## 2 Ti_Mg + 4 Li_Mg in 16-formula-unit rock-salt MgO, lowest-energy configuration found, relaxed to zero stress, space group C2/m
r2SCAN+rVV10 results
remark: not checked against measurements
avg. bond distance for Ti: 1.953 Å
shortest bond distance involving titanium: 1.865 Å
CN_eff(Ti): 5.4
largest titanium shift from the ideal position: 0.16 Å
avg. bond distance for Mg: 2.080 Å
shortest bond distance involving magnesium: 2.010 Å

## 16-formula-unit anatase TiO2 cell containing 1 Sb_Ti and 1 N_O, min-energy config. found, stress = 0, SG Pm
r2SCAN+rVV10 results
remark: not checked against measurements
avg. bond distance for Ti: 1.948 Å
CN_eff(Ti): 5.9
avg. bond distance for Sb: 1.983 Å
CN_eff(Sb): 6